r²SCAN+D3(BJ) gives GeSSe (space group No. 156) a V/N of 21.2 Å³ per atom.
PBEsol predicts that the (11$\bar{2}$0) face of Ti$_{4}$C$_{3}$N (space group No. 166) (7.6 Å thin film) has a γ$_{surf}$ of 3.74 J/m2.
PBE predicts that Si$_{8}$GeC$_{5}$Sn$_{2}$ (space group No. 8) has a calculated band gap E$_{g}$ of 0.00 eV.
SevenNet-l3i5 (machine-learned potential) gives a neutral missing gallium atom (next to 8 Ga, 2 Nb and 2 Ta) in ordered Ta$_{0.5}$Nb$_{0.5}$Ga$_{3}$ (space group No. 12) (24-site supercell, all Δμ = 0 relative to the elemental phases) a defect formation enthalpy ΔH$_{f}$ of 1.23 eV.